Computed values

The Sn–F complex (Sn_{Ga}–Fᵢ) in InGaZnO₄ (IGZO) [No. 10] (Ga and Zn ordered in rows, charge +1, spin 1/2, about Cs symmetry, nucleus: In with 6 O at 2.16 to 2.26 Å, 5.15 Å from the atom with the most spin) was studied in DFT-HSE06 (remark: the isotropic part lacks core polarization), where its isotropic ¹¹⁵In hyperfine coupling a equals -8.47 MHz and its axial ¹¹⁵In hyperfine coupling b (A∥ = a + 2b) equals 0.10 MHz.